Q: What does LAK give for Zr2Si (I4/mcm) (remark: not checked against measurements)?
A: The ballistic conductance per area (across the (001) plane) is 0.510 ×10¹⁵ S/m², the ballistic conductance per area (across the (100) plane) is 0.282 ×10¹⁵ S/m², the ballistic conductance per area (across the (110) plane) is 0.280 ×10¹⁵ S/m², the ballistic conductance per area (across the (101) plane) is 0.446 ×10¹⁵ S/m², the ballistic conductance per area (across the (111) plane) is 0.409 ×10¹⁵ S/m² and the ballistic conductance per area (mean over all planes) is 0.376 ×10¹⁵ S/m².

Q: What does DFT (r2SCAN) give for hexagonal HgPdLa (P-62m) (geometry optimized at the r²SCAN level)?
A: The ballistic conductance per area (across the (0001) plane) is 0.533 ×10¹⁵ S/m², the ballistic conductance per area (across the (10-10) plane) is 0.351 ×10¹⁵ S/m², the ballistic conductance per area (across the (11-20) plane) is 0.353 ×10¹⁵ S/m² and the ballistic conductance per area (across the (10-11) plane) is 0.507 ×10¹⁵ S/m².

Q: What does hybrid DFT (HSE06) give for tetragonal AlPt5P (P4/mmm) (geometry optimized at the r²SCAN level)?
A: The ballistic conductance per area (across the (001) plane) is 0.196 ×10¹⁵ S/m², the ballistic conductance per area (across the (100) plane) is 0.144 ×10¹⁵ S/m², the ballistic conductance per area (across the (110) plane) is 0.144 ×10¹⁵ S/m², the ballistic conductance per area (across the (101) plane) is 0.158 ×10¹⁵ S/m² and the ballistic conductance per area (across the (111) plane) is 0.149 ×10¹⁵ S/m².

Q: What does RPBE give for tetragonal Ni2CaGe2 (I4/mmm) (remark: not checked against measurements)?
A: The ballistic conductance per area (across the (001) plane) is 0.635 ×10¹⁵ S/m², the ballistic conductance per area (across the (100) plane) is 0.771 ×10¹⁵ S/m², the ballistic conductance per area (across the (110) plane) is 0.748 ×10¹⁵ S/m², the ballistic conductance per area (across the (101) plane) is 0.774 ×10¹⁵ S/m², the ballistic conductance per area (across the (111) plane) is 0.758 ×10¹⁵ S/m² and the ballistic conductance per area (mean over all planes) is 0.743 ×10¹⁵ S/m².

Task: estimate the hybrid DFT (HSE06) result for tetragonal Rh2CsAs2 (I4/mmm) (geometry optimized at the r²SCAN level).
Answer: ballistic conductance per area (across the (001) plane) 0.0968 ×10¹⁵ S/m², ballistic conductance per area (across the (100) plane) 0.325 ×10¹⁵ S/m², ballistic conductance per area (across the (110) plane) 0.309 ×10¹⁵ S/m², ballistic conductance per area (across the (101) plane) 0.315 ×10¹⁵ S/m² and ballistic conductance per area (across the (111) plane) 0.305 ×10¹⁵ S/m²

Task: estimate the DFT (PBEsol) result for tetragonal Pb3Sr2 (P4/mbm) (geometry optimized at the r²SCAN level).
Answer: ballistic conductance per area (across the (001) plane) 0.276 ×10¹⁵ S/m², ballistic conductance per area (across the (100) plane) 0.339 ×10¹⁵ S/m², ballistic conductance per area (across the (110) plane) 0.321 ×10¹⁵ S/m², ballistic conductance per area (across the (101) plane) 0.347 ×10¹⁵ S/m² and ballistic conductance per area (across the (111) plane) 0.355 ×10¹⁵ S/m²

Task: estimate the RPBE result for VRh3 (Pm-3m) (remark: not checked against measurements).
Answer: ballistic conductance per area (across the (001) plane) 0.835 ×10¹⁵ S/m², ballistic conductance per area (across the (110) plane) 0.781 ×10¹⁵ S/m², ballistic conductance per area (across the (111) plane) 0.797 ×10¹⁵ S/m² and ballistic conductance per area (mean over all planes) 0.803 ×10¹⁵ S/m²

Q: What does TASK give for D022 TaNi3 (I4/mmm) (remark: not checked against measurements)?
A: The ballistic conductance per area (across the (001) plane) is 0.516 ×10¹⁵ S/m², the ballistic conductance per area (across the (100) plane) is 0.551 ×10¹⁵ S/m², the ballistic conductance per area (across the (110) plane) is 0.599 ×10¹⁵ S/m², the ballistic conductance per area (across the (101) plane) is 0.544 ×10¹⁵ S/m², the ballistic conductance per area (across the (111) plane) is 0.590 ×10¹⁵ S/m² and the ballistic conductance per area (mean over all planes) is 0.560 ×10¹⁵ S/m².